First-principles data

ZnGaInO4 (P2/m), Zn–Li complex (Zn_{Ga}–Li_{Zn}), Ga and Zn ordered in rows, charge -1, spin 1/2, about C1 symmetry, nucleus: Zn with 4 O at 1.97 to 1.99 Å, 1.97 Å from the atom with the most spin; DD-PBE0 on HSE06 geometries (remark: the isotropic part lacks core polarization); a_iso(⁶⁷Zn): -18.8 MHz; axial component (A∥ − A_iso)/2 of the ⁶⁷Zn hyperfine tensor: -1.08 MHz
a single Pd adatom on bare GaAs(110); HSE06+D3(BJ)//r2SCAN+rVV10 (remark: the same calculation in r2SCAN+rVV10 missed its lab check on metal adatoms; it lies within the top layers, so is no ordinary adatom); adatom adsorption energy E_ads (gas-phase atom as zero, negative if bound): -3.502 eV
monoclinic HfO2, N–In complex (N_{O}–In_{Hf}), charge +1, spin 1/2, on the O site with 3 Hf at a mean 2.08 Å, about C1 symmetry, nucleus: O with 1 N at 1.39 Å and 3 Hf at 2.24 to 2.29 Å, 1.39 Å from the atom with the most spin; r2SCAN on HSE06 geometries; eQV_zz/h at the ¹⁷O nucleus: -11.6 MHz; site spin magnetisation (Voronoi-cell integration): 0.114 electrons
amorphous In-Ga-Zn oxide (In:Ga:Zn = 1:3:6), Zn atom (bonded to 4 O at 1.92 to 2.04 Å), defect-free, quenched sample 8; HSE06 on r2SCAN geometries (remark: such values missed their lab check; a learned potential made the glass); ⁶⁷Zn C_Q: -18.1 MHz
reaction Si2Cl6* → 2 SiCl3* on Co/Si-terminated CoSi(100) precovered with 2.6 acac per nm², 1.56 nm² cell, acac: acetylacetonate; RPBE//rev-vdW-DF2 (remark: a lower path, on which other bonds change too, may exist; the reactant is unbound in this method, so this means little); E_a from the adsorbed reactant: 3.86 eV
product complex of the gas-phase ligand exchange Co(Me-amd)2 + Zn(C2H5)2 → Co(Me-amd)(C2H5) + Zn(Me-amd)(C2H5), quartet; Me-amd: N,N'-dimethylacetamidinate; r2SCAN-D4//ωB97X-D3(BJ) (remark: not checked against measurements); enthalpy minus the summed enthalpies of the isolated reactants, all at 298 K: -93.7 kJ mol⁻¹
AlN, Zn–Li complex (Zn_{Al}–Li_{Al}), charge 0, spin 3/2, about Cs symmetry, nucleus: Zn with 4 N at 1.98 to 2.04 Å, part of the defect, 3.78 Å from the atom with the most spin; PBEsol on HSE06 geometries; C_Q(⁶⁷Zn): 19.6 MHz; site spin magnetisation (Voronoi-cell integration): 0.066 electrons
a single Sn adatom on Cu(110); r2SCAN+rVV10; shortest distance to an Cu atom at the transition state of the lowest-barrier hop: 2.47 angstrom; h_TS of the easiest hop (zero at the clean surface's outermost atom): 1.44 angstrom; Bader charge in the transition state (TS) of the easiest hop: 0.27 e; absolute Hirshfeld spin moment of the adatom at the saddle point of the easiest hop: 0.00 μB